Simulation summary

rev-vdW-DF2 run on surface reaction SiCH3* + H* → CH4* + Si* on the Ir(111) surface (remark: not checked against measurements) finished: ΔE_rxn (species adsorbed separately) = 0.88 eV
optB88-vdW//rev-vdW-DF2 run on the reaction Zn(dmap)* → Zn* + dmap* on Cu(111), dmap: 1-dimethylamino-2-propoxide (remark: this method puts whole depositions too far uphill) finished: ΔE_rxn (species adsorbed separately) = 0.31 eV
r2SCAN+rVV10//rev-vdW-DF2 run on MoO2Cl2* + H* → MoO2Cl* + HCl* step on the (110) surface of Mo (remark: this method puts whole depositions too far uphill) finished: ΔE_rxn (species adsorbed separately) = 2.26 eV
rev-vdW-DF2 run on CH3C(CH3)CH3(ads) → CH3C(CH2)CH3(ads) + H(ads) on the Ru(10-15) surface (remark: not checked against measurements) finished: ΔE_rxn (species adsorbed separately) = -0.69 eV
optB88-vdW//rev-vdW-DF2 run on NBN(ads) → BN(ads) + N(ads) on the Rh(111) surface (remark: not checked against measurements) finished: ΔE_rxn (species adsorbed separately) = -0.24 eV
optB88-vdW//rev-vdW-DF2 run on CH3C* → CH3* + C* on Si-terminated TaSi2(10-12) (remark: not checked against measurements; the surface itself rearranges) finished: ΔE_rxn (species adsorbed separately) = 0.56 eV
r2SCAN+rVV10 run on glassy SiO2, reaction Si-O + NH3 → Si-NH2 + H-O of one molecule with one Si-O bond, lowest found in a search over such bonds (remark: this method missed its lab check on reaction energies; a learned potential made the glass) finished: reaction energy relative to the gas-phase molecule and the pristine glass (negative = exothermic) = -0.37 eV
r2SCAN+rVV10//rev-vdW-DF2 run on reaction between adsorbed NH2 and one oxygen adatom yielding surface-bound NH and OH on the Si-terminated (011) face of PtSi (axes chosen so that b < a < c) (remark: not checked against measurements; the surface itself rearranges) finished: ΔE_rxn (species adsorbed separately) = 0.34 eV
rev-vdW-DF2 run on BHF2(ads) → BHF(ads) + F(ads) on the W(110) surface (remark: not checked against measurements) finished: ΔE_rxn (species adsorbed separately) = -0.29 eV
rev-vdW-DF2//r2SCAN+rVV10 run on Si(111), with one H on each top Si atom, etch step (*Si)SiH(OH)2 → *SiH + Si(OH)2(g) (Si(OH)2 leaving), 1.15 nm² cell (remark: not checked against measurements) finished: E_rxn to the adsorbed product state = 1.31 eV
rev-vdW-DF2 run on CH3N(C)CH2CNCH2(ads) → CH3N(C)CH2CNCH(ads) + H(ads) on the Ni(111) surface (remark: not checked against measurements) finished: ΔE_rxn (species adsorbed separately) = -0.07 eV
r2SCAN+rVV10//rev-vdW-DF2 run on elementary step CH3CH(CH3)NC(CH3)NC(CH)CH3* → CH3CH(CH3)NC(CH3)N* + CH3CCH* on CoSi(100) with mixed Co/Si termination (remark: not checked against measurements; the slab's lower magnetic state isn't used) finished: ΔE_rxn (species adsorbed separately) = -0.04 eV
rev-vdW-DF2 run on CO2* → CO* + O* on the Si-terminated Mo5Si3(110) surface (remark: not checked against measurements) finished: ΔE_rxn (species adsorbed separately) = -1.43 eV
rev-vdW-DF2 run on splitting of surface-bound SiH2SiH2 into 2 surface-bound SiH2 fragments on silicon-terminated CoSi2(111) (remark: not checked against measurements; a bond is so stretched that an adsorbate may be little more than its pieces) finished: ΔE_rxn (species adsorbed separately) = -0.06 eV
rev-vdW-DF2 run on loss of one Br ligand from Al(CH3CH(CH2)CH3)Br2* to form Al(CH3CH(CH2)CH3)Br* and Br* on Al3Ta(110) with Al termination (remark: this method puts whole depositions too far uphill) finished: ΔE_rxn (species adsorbed separately) = 0.36 eV
rev-vdW-DF2 run on cleavage of iodine from surface-bound AlH3I, with AlH3 and I both staying adsorbed, on θ-CuAl2(001) terminated by aluminum (remark: this method puts whole depositions too far uphill) finished: ΔE_rxn (species adsorbed separately) = 0.09 eV
r2SCAN+rVV10//rev-vdW-DF2 run on COH(ads) → OH(ads) + C(ads) on mixed-terminated (Al/Rh) RhAl(110) (remark: not checked against measurements) finished: ΔE_rxn (species adsorbed separately) = 0.23 eV
rev-vdW-DF2 run on reaction Al(N(CH3)2)2(dmap)* → Al(N(CH3)2)(dmap)* + N(CH3)2* on Al/Ni-terminated NiAl(110), dmap: 1-dimethylamino-2-propoxide (remark: this method puts whole depositions too far uphill) finished: ΔE_rxn (species adsorbed separately) = 0.14 eV
HSE06-D3(BJ)//r2SCAN+rVV10 run on H-terminated Si(001)-(2×1) except at the reaction site, reaction GeH2(g) → GeH2* (addition to dangling bonds; the Ge atom bridges the two sites) at the two atoms of one dimer (bare Ge and bare Ge), 2.36 nm² cell (remark: not checked against measurements) finished: reaction energy ΔE, separated reactants → product = -2.78 eV
r2SCAN+rVV10//rev-vdW-DF2 run on TaBr* + NH3* formation from Ta(NH3)Br* on the (10-11) plane of ε-TaN with a terminating N layer (remark: this method puts whole depositions too far uphill) finished: ΔE_rxn (species adsorbed separately) = -0.38 eV
RPBE//r2SCAN+rVV10 run on amorphous InGaZnO4 with a surface OH concentration of 6.9 per nm², reaction O-H* + SiH3(NiPr2) → O-SiH3* + HNiPr2 (first ligand exchange), 1.16 nm² cell (remark: not checked against measurements; one patch of a glass that a learned potential made; the by-product is still bonded) finished: reaction energy excluding product desorption (separated reactants to adsorbed products) = 0.34 eV, desorption energy of the gaseous product = -0.96 eV
r2SCAN+rVV10 run on OH-terminated amorphous TiO2 (4.1 OH nm⁻²), reaction Ru(tmm)(CO)3 → Ru(tmm)(CO)2* + CO (Ru(tmm)(CO)3 = tricarbonyl(trimethylenemethane)ruthenium) at a full inhibitor layer of 3-hexyne (bound by hexyne + H* → C6H11*; 2.7 per nm²), less one molecule per cell,, 1.46 nm² cell (remark: not checked against measurements; one patch of a glass that a learned potential made) finished: ΔE_rxn (separated reactants → adsorbed products) = 0.61 eV
r2SCAN+rVV10//rev-vdW-DF2 run on loss of one Cl ligand from Al(N(CH3)2)Cl2* to form Al(N(CH3)2)Cl* and Cl* on RuAl(100) with Al termination (remark: this method puts whole depositions too far uphill) finished: ΔE_rxn (species adsorbed separately) = 0.69 eV
RPBE//rev-vdW-DF2 run on SiBrCl* → SiBr* + Cl* on the Si-terminated NbSi2(10-12) surface (remark: not checked against measurements) finished: ΔE_rxn (species adsorbed separately) = -0.85 eV
RPBE//rev-vdW-DF2 run on surface reaction AlHCl_ads → AlCl_ads + H_ads on CoAl(110), Al/Co termination (remark: this method puts whole depositions too far uphill) finished: ΔE_rxn (species adsorbed separately) = -0.15 eV
RPBE//rev-vdW-DF2 run on loss of SiCl3 from cyclo[CH(SiCl3)CHCHCHCH](a) to give Cp(a) + SiCl3(a) on tetragonal-phase MoSi2 (Si-terminated (112) surface) (remark: not checked against measurements; the surface itself rearranges) finished: ΔE_rxn (species adsorbed separately) = -0.16 eV
optB88-vdW//rev-vdW-DF2 run on dissociation of adsorbed MoCl4 into adsorbed MoCl3 and Cl on Mo/N-terminated β-Mo2N(001) (remark: this method puts whole depositions too far uphill) finished: ΔE_rxn (species adsorbed separately) = 0.29 eV
RPBE//rev-vdW-DF2 run on reaction Al(CH3)(Cp)* → Al(CH3)* + (Cp)* on Al/Ir-terminated IrAl(110) (remark: this method puts whole depositions too far uphill) finished: ΔE_rxn (species adsorbed separately) = -0.05 eV
rev-vdW-DF2 run on decomposition of surface-bound Al(N(CH3)2)F to adsorbed Al(N(CH3)2) and an adsorbed fluorine atom on the aluminum-terminated (110) face of γ-TiAl (remark: this method puts whole depositions too far uphill) finished: ΔE_rxn (species adsorbed separately) = 0.79 eV
optB88-vdW//rev-vdW-DF2 run on the reaction SiF3I* → SiF3* + I* on Si-terminated Mo3Si(110) (remark: not checked against measurements) finished: ΔE_rxn (species adsorbed separately) = -1.12 eV
rev-vdW-DF2 run on reaction CCHC* → CHC* + C* on Si-terminated HfSi(210) (axes b < c < a) (remark: not checked against measurements; the surface itself rearranges) finished: ΔE_rxn (species adsorbed separately) = 1.07 eV
optB88-vdW//rev-vdW-DF2 run on surface decomposition of TiI4* to TiI3* + I* on the Si termination of TiSi2(111) in the C54 phase (remark: this method puts whole depositions too far uphill) finished: ΔE_rxn (species adsorbed separately) = -0.58 eV